the aqueous oxidation of the Si-Si bond of Si(SiH3)(OH)2-SiH3 (a cluster model of silicon) by HO2⁻, 1 further explicit water, etchant at 1 mol/L, multistep oxidation
functional: r2SCAN-D4/SMD//B3LYP-D4
remark: this method missed its lab check; the change with temperature is unreliable; rough, as its top isn't a saddle; with so few waters the barrier may be far off
log10 of the pseudo-first-order Eyring rate constant per bond in s⁻¹ at 80 °C and 1 mol/L etchant: 8.7

aqueous-phase scission of the germanium–oxygen bond in GeH(SiH₃)₂-OH (a molecular model for SiGe) by HF, extra explicit waters: 3, etchant: 1 M, mechanism: associative
functional: LC-ωPBE-D3(BJ)/SMD//B3LYP-D4
remark: this method missed its lab check; the change with temperature is unreliable
log10 of the pseudo-first-order Eyring rate constant per bond in s⁻¹ at 80 °C and 1 mol/L etchant: 2.3

SiH₂(GeH₃)–GeH₃ + H2O (aqueous Si–Ge cleavage, SiGe cluster model), in water alone, 1 additional explicit solvent water, direct route with no adduct
functional: DLPNO-CCSD(T)/CBS//B3LYP-D4 plus ωB97M-V/SMD solvation
remark: this method missed its lab check; the change with temperature is unreliable; ωB97M-V's barriers for Ge and SiGe are far above those from measured etch rates
log10 of the pseudo-first-order Eyring rate constant per bond in s⁻¹ at 80 °C in pure water: -11.0
log10 of the pseudo-first-order Eyring rate constant per bond in s⁻¹ at 160 °C in pure water: -7.8

reaction of In(OH)₂(H₂O)-OSn(OH)₃ with H₃PO₄ in water breaking the In-O bond (cluster model of an In, Ga, Zn or Sn oxide such as IGZO or ITO), microsolvated by 3 extra waters, 1 mol/L etchant, metal binds the entering ligand first
functional: ωB97M-V/C-PCM//B3LYP-D4
remark: this method missed its lab check; the change with temperature is unreliable; the metal has fewer neighbors than in many solids, so may react far more easily than its film; the metal may hold too few waters; ωB97M-V's barriers on metals are below measured ones; forms with a further bridge, which can be much lower, were left out
log10 of the pseudo-first-order Eyring rate constant per bond in s⁻¹ at 80 °C and 1 mol/L etchant: 8.8
log10 of the pseudo-first-order Eyring rate constant per bond in s⁻¹ at 160 °C and 1 mol/L etchant: 9.5

neutral hydrolysis of the B–O bond of the borosilicate glass model cluster B(OH)₂–OSi(OH)₃ in water, 6 additional explicit water molecules, pure water, associative mechanism
functional: LC-ωPBE-D3(BJ)/SMD//B3LYP-D4
remark: this method missed its lab check; the change with temperature is unreliable
log10 of the pseudo-first-order Eyring rate constant per bond in s⁻¹ at 80 °C in pure water: 5.4
log10 of the pseudo-first-order Eyring rate constant per bond in s⁻¹ at 160 °C in pure water: 4.9

the aqueous cleavage of the P-O bond of PO(OH)2-OSi(OH)3 (a cluster model of phosphosilicate glass) by HF, 3 further explicit waters, etchant at 1 mol/L, associative path
functional: r2SCAN-D4/SMD//B3LYP-D4
remark: this method missed its lab check
log10 of the pseudo-first-order Eyring rate constant per bond in s⁻¹ at 25 °C and 1 mol/L etchant: -6.9

oxidative attack of H₂O₂ on the Si–Si bond of SiF₃–SiH₂F (a cluster representing silicon) in water, extra explicit H2O: 3, etchant: 1 mol/L, reaction type: multistep oxidation
functional: ωB97M-V/C-PCM//B3LYP-D4
remark: this method missed its lab check; the change with temperature is unreliable
log10 of the pseudo-first-order Eyring rate constant per bond in s⁻¹ at 80 °C and 1 mol/L etchant: 4.3

aqueous-phase scission of the aluminum–nitrogen bond in AlF₂(H₂O)-NHAl(OH)₂(H₂O) (a molecular model for AlN) by HCl, 3 additional explicit water molecules, 1 M preassociated etchant, incoming ligand binds to the metal first
functional: ωB97M-V/C-PCM//B3LYP-D4
remark: this method missed its lab check; the change with temperature is unreliable; the metal has fewer neighbors than in many solids, so may react far more easily than its film; the metal may hold too few waters; ωB97M-V's barriers on metals are below measured ones; forms with a further bridge, which can be much lower, were left out
lg(k/s⁻¹) per bond from Eyring theory at 80 °C and c(preassociated etchant) = 1 mol/L: 2.6

Ge-Si hydrolysis step in acidic wet etching of SiGe (modeled by the GeH(OH)₂-SiH₃ cluster) with aqueous H₃O⁺, reactants plus 3 explicit H2O, etchant conc. 1 M, dissociative mechanism
functional: ωB97M-V/C-PCM//B3LYP-D4
remark: this method missed its lab check; the change with temperature is unreliable; probably too high, as the hydronium must stay beside the bond; ωB97M-V's barriers for Ge and SiGe are far above those from measured etch rates
log10 of the pseudo-first-order Eyring rate constant per bond in s⁻¹ at 80 °C and 1 mol/L etchant: -19.9
log10 of the pseudo-first-order Eyring rate constant per bond in s⁻¹ at 160 °C and 1 mol/L etchant: -15.7

the aqueous cleavage of the Si-O bond of Si-OH at a bridgehead of the cage Si(OSiH2O)3SiH (a cluster model of SiO2) by water, 3 further explicit waters, in pure water, associative path
functional: PBE0-D3(BJ)/SMD//B3LYP-D4
remark: this method missed its lab check; the change with temperature is unreliable
log10 of the pseudo-first-order Eyring rate constant per bond in s⁻¹ at 80 °C in pure water: -0.9
log10 of the pseudo-first-order Eyring rate constant per bond in s⁻¹ at 160 °C in pure water: -0.2

Ti-O bond scission in Ti(OSiH₃)₂(OH)-OSiH₃ (Ti silicate cluster model) by aqueous HF in the presence of H₃O⁺, 3 additional explicit water molecules, 1 M preassociated etchant, incoming ligand binds to the metal first
functional: PBE0-D3(BJ)/SMD//B3LYP-D4
remark: this method missed its lab check; the change with temperature is unreliable; the metal has fewer neighbors than in many solids, so may react far more easily than its film; the metal may hold too few waters; ωB97M-V's barriers on metals are below measured ones; forms with a further bridge, which can be much lower, were left out
lg(k/s⁻¹) per bond from Eyring theory at 80 °C and c(preassociated etchant) = 1 mol/L: 7.8

the aqueous cleavage of the Si-Si bond of SiH2F-SiH3 (a cluster model of silicon) by NH2O⁻, 3 further explicit waters, etchant at 1 mol/L, associative path
functional: PBE0-D3(BJ)/SMD//B3LYP-D4
remark: this method missed its lab check; the change with temperature is unreliable; rough, as its top isn't a saddle
log10 of the pseudo-first-order Eyring rate constant per bond in s⁻¹ at 80 °C and 1 mol/L etchant: 2.1